Simulation summary

| crystal | space group | system | method | result |
|---|---|---|---|---|
| MgSc2GeO6 | R3 | - | DFT-PBEsol | effective mass of electrons 0.79 m₀ |
| Pt3LaB | P4mm, tetragonal | - | SCAN | mean density of states in a window of roughly ±0.2 eV centred on EF 0.127 states/eV per atom |
| SnHg2S2Te | I4/mmm, tetragonal | under an applied pressure of 1.5 GPa | DFT-HSE06 | mean density of states in a window of roughly ±0.2 eV centred on EF 0.198 states/eV per atom |
| InCu4Au | Cmmm, orthorhombic | - | PET-OMat-S (machine-learned potential) | modulus of rigidity (Hill average) 25.01 GPa; aggregate Young's modulus Y (VRH) 70.25 GPa; Poisson's ratio (Voigt–Reuss–Hill average) 0.404; speed of sound (longitudinal, polycrystalline) 3.783 km/s; shear sound speed (polycrystalline) 1.516 km/s; Debye temperature from elastic constants 210.2 K |
| Ru5Cu3Ni | Imm2, orthorhombic | (001) biaxial strain, ε = +1% | DFT (LDA) | calculated band gap 0.00 eV |
| Pb2GeO4 | I4/mmm, tetragonal | - | MACE-MPA-0 (machine-learned potential) | frequency of the lowest Γ-point optical mode (negative values denote imaginary frequencies) -70.01 cm^-1 |
| Mn2O3 | R-3, rhombohedral | - | DFT-PBEsol | net spin moment 0.00 μ_B/atom |
| Al2In4NAs5 | P3m1, trigonal | under an applied pressure of 1.5 GPa | PET-OMat-S (machine-learned potential) | V/N 24.5 Å³/atom |